Simulation summary

Task: estimate the r2SCAN result for YAu3F12 (space group R-3c).
Answer: electron density of states mass 3.4 m_e, effective density of conduction states at 300 K 1.6e+20 per cm³, distance to the next conduction band 0.03 eV, hole mass 12 m_e, hole density of states mass 15 m_e and effective density of valence states at 300 K 1.4e+21 per cm³

Task: estimate the r2SCAN result for Pt6AgB3 (space group Cm).
Answer: unscreened plasma energy of free electrons 3.85 eV, least unscreened plasma energy over polarisations 3.00 eV, plasmonic quality −ε1/ε2 at 633 nm 0.16, sunlight absorbed by an opaque piece 38 %, daylight through a 10 nm film 23 % and width of hyperbolic range 0.00 eV